First-principles data

DFT (r2SCAN) predicts that MnCu6Ga in P-6m2 has a resistivity times mean free path along worst axis of 17.7 ×10⁻¹⁶ Ω m².
r2SCAN+rVV10 predicts that CuTe2 in Pnnm has a resistivity times mean free path along worst axis of 17.3 ×10⁻¹⁶ Ω m².